Calculations on an N dangling bond (backed by two Si) near the interface of Si3N4 on the polar faces of GaN (2.7 Å into the amorphous Si3N4 from interface 1, the Ga face, (0001), of GaN against Si3N4, total charge 0, reaction: N-H + H′2 → N-H′ + HH′) with HISS (remark: one path at one site in one model; the bonds that change differ from those named; an end point may not be fully relaxed; more than one step, with one saddle converged; the path dips below its start; not checked against measurements) yield a forward energy barrier of 0.40 eV.
With HSE06 on r²SCAN geometries, we obtain for a Ga atom (bonded to 5 O; 2.79 Å from the defect) at interstitial H (charge +1; as a hydroxyl; nearest metals Ga at 2.5 Å, Ga at 2.7 Å, Ga at 2.8 Å, Ga at 2.8 Å and Ga at 2.8 Å) in amorphous Ga2O3 (remark: such values missed their lab check; a learned potential made the glass) a ⁷¹Ga quadrupolar coupling constant C_Q of -16.0 MHz.
Calculations on the reaction O-H* + HfCl4 → O-HfCl3* + HCl at a full inhibitor layer of 1,2,4-triazole (bound by triazole + OH* → C2H2N3* + H2O; 3.4 per nm²) on amorphous SiO2 with 4.1 OH per nm² (1.45 nm² cell, gas at 10 Pa) with transition-state theory on rev-vdW-DF2//r²SCAN+rVV10 (remark: not checked against measurements; one patch of a glass that a learned potential made; the slab has a lower form; with estimated vibrations) yield a common logarithm of the forward reaction rate coefficient (per second, from the adsorbed state) at 250 °C of -9.9.
Calculations on an In atom (bonded to 5 O at 2.10 to 2.18 Å) (the 3rd highest in coupling of 3 such) in amorphous indium gallium zinc oxide with an atomic ratio of In:Ga:Zn = 10:1:1 (melt-quench model no. 2, without defects) with r2SCAN (remark: such values missed their lab check, which had only other elements; a learned potential made the glass) yield a ¹¹⁵In NQCC (C_Q) of 160 MHz and a η (EFG) of 0.40.